DFT results

Within ωB97M-V without VV10//ωB97X-D3(BJ), gaseous CoCp(CO)2 (name: dicarbonyl(cyclopentadienyl)cobalt) (remark: not checked against measurements) is found to have a mean static electronic polarizability of 16.0 Å³.
gaseous La(SMe)3 (name: tris(methanethiolato)lanthanum) was studied in ωB97M-V without VV10//ωB97X-D3(BJ) (remark: not checked against measurements), where its mean static electronic polarizability equals 23.3 Å³.